Computed values

r2SCAN + spin-orbit coupling run on Ga2Ag2SeS3 (C2), free carriers (electrons) finished: thermoelectric power at 600 K and a carrier density of 1e+18 cm⁻³ = -355 μV K⁻¹, thermoelectric power at 600 K and a carrier density of 1e+19 cm⁻³ = -172 μV K⁻¹, thermoelectric power at 600 K and a carrier density of 1e+20 cm⁻³ = -55 μV K⁻¹
HSE06 + spin-orbit coupling run on InAsSe3 (Cmc21) finished: intrinsic S at T = 600 K (DOS scattering model) = -832 μV K⁻¹, intrinsic S at T = 900 K (DOS scattering model) = -554 μV K⁻¹
r²SCAN run on ZnY2BaO5 (Pnma) finished: frequency of the most intense IR-active phonon = 305 cm^-1, IR intensity of the most intense mode = 1407 km/mol, combined IR intensity of all vibrational modes = 6948 km/mol, ω_LO,max = 603 cm^-1
r2SCAN+U run on LiMnO2 (Pmmn) finished: closest Mn–O contact distance = 1.90 Å, closest Li–O contact distance = 2.04 Å
r2SCAN + spin-orbit coupling run on t-barium tetrafluorostannate, free carriers (electrons) finished: thermoelectric power at 900 K and a carrier density of 1e+18 cm⁻³ = -666 μV K⁻¹, thermoelectric power at 900 K and a carrier density of 1e+19 cm⁻³ = -467 μV K⁻¹, thermoelectric power at 900 K and a carrier density of 1e+20 cm⁻³ = -269 μV K⁻¹, thermoelectric power at 900 K and a carrier density of 1e+21 cm⁻³ = -84 μV K⁻¹
r2SCAN+rVV10 run on AuAgY2S4 (P-6m2) (remark: has imaginary modes) finished: phonon ω_min (imaginary modes negative) = -14 cm^-1, largest phonon frequency in the Brillouin zone = 409 cm^-1
r²SCAN run on PbFCl-type calcium hydride chloride (P4/nmm), absolute temperature 300 K finished: Λ_median of heat-carrying phonons = 8.0 nm, median heat-carrier speed = 2.8 km/s, median relaxation time of heat-carrying phonons = 3.0 ps
r2SCAN+rVV10 run on C2H8ONI (P-1) finished: heat capacity per unit mass at constant volume and 298 K = 0.630 J/(g K)
r2SCAN+rVV10 run on Mn2SnS6 (C2/m), at 600 K finished: cutoff frequency for 50% of the phonon heat transport = 65 cm^-1, cutoff frequency for 90% of the phonon heat transport = 144 cm^-1
r2SCAN and HSE06 run on CuEuSF (P4/nmm) finished: frequency of the most intense IR-active phonon = 162 cm^-1, IR intensity of the most intense mode = 405 km/mol, combined IR intensity of all vibrational modes = 1075 km/mol, ω_LO,max = 397 cm^-1
r2SCAN+U and HSE06 run on Y2CuFeO6 (P21/c) finished: ω_LO,max = 632 cm^-1
r2SCAN+rVV10 run on Ag2In2Se3S (C2) finished: largest phonon frequency in the Brillouin zone = 330 cm^-1, highest zone-centre LO frequency = 330 cm^-1, centroid of the phonon DOS = 135 cm^-1, Debye temp. (from avg. phonon frequency) = 259 K, width of the largest phonon bandgap = 61 cm^-1, vibrational energy at 0 K = 25.1 meV/atom
HSE06 + spin-orbit coupling run on antifluorite Na2S (Fm-3m), electrons finished: thermoelectric power at 900 K and a carrier density of 1e+18 cm⁻³ = -486 μV K⁻¹, thermoelectric power at 900 K and a carrier density of 1e+19 cm⁻³ = -291 μV K⁻¹, thermoelectric power at 900 K and a carrier density of 1e+20 cm⁻³ = -120 μV K⁻¹
r²SCAN run on Sc8Te (P-62m) finished: λ_e-ph = 0.38, proportion of the total e-ph coupling strength λ carried by the three lowest-lying branches = 25 %, superconducting T_c = 0.18 K, superconducting critical temperature T_c (anisotropic calculation) = 0.29 K, T_c^McMillan = 0.20 K, T_c^AD = 0.21 K
r2SCAN+U+rVV10 and PBEsol+U run on W6PCl17 (C2) finished: ω_LO,max = 401 cm^-1
r²SCAN run on VBiBa2O6 (Cmc21) finished: largest phonon frequency in the Brillouin zone = 867 cm^-1, highest zone-centre LO frequency = 867 cm^-1, centroid of the phonon DOS = 299 cm^-1, Debye temp. (from avg. phonon frequency) = 574 K, width of the largest phonon bandgap = 232 cm^-1, vibrational energy at 0 K = 55.7 meV/atom